DFT results

Crystal, Space group, System, Theory, Result
TlSc4N3, P63/mmc, -, "Ziman's formula (on r2SCAN's electron-phonon coupling, with PBEsol's spin-orbit correction)", "relative temperature coefficient of the electron-phonon resistivity, d(ln ρ)/dT, at 300 K 0.430 % per K"
ZrTa2Al4, I4/mmm, -, r2SCAN, formation energy -0.42 eV/atom
Nb₂Co, "I4/mcm, No. 140", "(112)-oriented surface, NM calculation", r2SCAN, surface formation energy 2.73 J m-2
Cu₂In₂Te₃S, "C2, No. 5", -, r2SCAN's bands fitted to HSE06's (with spin-orbit coupling), SOC-included HSE06 gap of the input bands 0.85 eV
Y₄Ga₂O, "P2₁/m, No. 11", -, Boltzmann equation in r2SCAN, mode-averaged phonon linewidth normalized by frequency at 300 K with the r2SCAN meta-GGA 1.6 %
AlTa₂O₆, "P2₁/c, No. 14", -, r2SCAN, elastic shear modulus 125 GPa; Young's modulus (Y) 321 GPa
TiGeSb, "P4/nmm, No. 129", -, r2SCAN+rVV10, net spin moment 0.00 Bohr magnetons per atom
Ti₂CH, "R-3m, No. 166", -, PBEsol with the coupling to phonons, electronic specific heat coefficient γ 7.94 mJ/(mol K²)